| crystal | symmetry | case | functional | remark | result | observed |
|---|---|---|---|---|---|---|
| CrRh2 | P63/mmc, #194 | (0001) slab, 12.7 Å thin film | PBEsol+DMFT | - | largest long-lived d-shell local moment in the paramagnetic state 0.299 μB; largest instantaneous d-shell moment m_inst 2.066 μB; quasi-particle mass in units of the bare band mass 1.271 | - |
| HfZr5Sn2Ge | Amm2 | - | r2SCAN | - | mean interatomic distance between zirconium and its 11 nearest neighbouring atoms 3.164 Å | - |
| Pb3Sn2Se2Te3 | C2/m, #12 | - | r2SCAN | - | theoretical energy band gap 0.3 eV | - |
| Sr6Zn5Al | Cmmm | - | HSE06 | - | density of states N(E) averaged over approximately E_F ± 0.4 eV 0.584 states/eV per atom | - |
| scheelite-type BaMoO4 | I41/a | - | GW (G0W0 from r²SCAN) | - | theoretical min. direct gap 6.652 eV | optical gap = 4.47 eV (scheelite, powder, ball-milled 30 min at 850 rpm, crystallite size 27 nm, UV-Vis absorption) |
| BaPdCuSb2 | P4/nmm, #129 | (100) slab, 4.7 Å thin film | HSE06 | - | theoretical energy band gap 0.0 eV | - |
| HfTi3C2N2 | P4mm | - | SevenNet-l3i5 (machine-learned potential) | - | atomic volume 11 Å³/atom | - |
| Hf5Cu3 | P4/mmm, #123 | neutral N interstitial, 32-site supercell | N12 | - | density of states N(E) averaged over approximately E_F ± 0.4 eV 0.785 states/eV per atom | - |
| CdHg2Zn2Te5 | I-4m2, #119 | (100) slab, 6.7 Å thin film | HISS | - | conduction band minimum below the vacuum level 3.7 eV | - |
| Sc2C | P-3m1 | Re substituting for Sc, 1 in 18 | PET-OMat-S (machine-learned potential) | - | ΔE_sub 0.9 eV | - |
| CaYPd4Al2 | P-6m2, #187 | (11-20) slab, 10.8 Å thin film | LDA | doubtful: it includes the strain energy of another functional's geometry | surface energy γ 1.5 J/m² | - |
| SrZn2Sn2 | P21/m, #11 | (100) slab, 4.7 Å thin film | HSEsol | - | workfunction 3.8 eV | - |
| Rh4PtGa5 | P4/mmm, #123 | (110) slab, 4.1 Å thin film | PBEsol | - | workfunction 4.9 eV | - |
| Au2In3 | P63/mmc, #194 | - | vdW-DF | doubtful: it includes the strain energy of another functional's geometry | formation energy per atom -0.1 eV atom⁻¹ | - |
| SrMgO2 | P3121 | - | PBEsol | - | bulk modulus 92 GPa | - |
| TaFe2Al | P4/mmm, #123 | Zn-on-Al substitution, site fraction 1/8 | optB88-vdW | doubtful: it includes the strain energy of another functional's geometry | ΔE_sub 1.3 eV | - |
| Sr2Zn3 | Cmce, #64 | - | PET-MAD-S 1.6 (machine-learned potential) | - | bulk modulus 34 GPa | - |
| HfRhP | P31m, #157 | neutral vacant P site (next to 3 Hf and 6 Rh), 27-site supercell | r2SCAN | - | average outward breathing displacement of the defect's nearest neighbours -0.057 Å; largest displacement magnitude among host-lattice atoms 0.369 Å | - |
| Ga5AlSb6 | Pmm2, #25 | Si-on-Al substitution, site fraction 1/4 | r2SCAN | - | cell length a 4.341 Å; b-axis lattice constant 13.09 Å; cell length c 6.141 Å; avg. dopant–NN distance (4 neighbors) 2.630 Å; atomic volume change ΔΩ/Ω_0 0.558 % | - |
| Ga2Al4AsSb5 | P3m1, #156 | Si-on-Al substitution (site 2 of 4), site fraction 1/16 | PBEsol+D3(BJ) | doubtful: it includes the strain energy of another functional's geometry | ΔE_sub 1.1 eV | - |
| Ni5Sn | Cmmm | (100) surface, 3.7 Å film | PBEsol+SOC | - | density of states N(E) averaged over approximately E_F ± 0.2 eV 1.564 states/eV per atom; highest spin magnetic moment among all atomic sites 0.491 μB; maximum absolute local orbital moment 0.057 μB | - |
| Nb5Ga3 | I4/mcm | (101) surface, 9.0 Å film | r²SCAN+SOC | - | density of states N(E) averaged over approximately E_F ± 0.2 eV 0.840 states/eV per atom | - |
| Rb5Co2O4 | P-1, #2 | Ni-on-Co substitution (3-fold site), site fraction 1/8 | r²SCAN0 | doubtful | theoretical largest spacing between adjacent energy levels near the Fermi level 3.311 eV | - |
| mitrofanovite Pt3Te4 | - | Ag-on-Pt substitution (next to 3 Pt and 3 Te), site fraction 1/12 | PET-OMAD-S (machine-learned potential) | - | ΔE_sub 1.1 eV | - |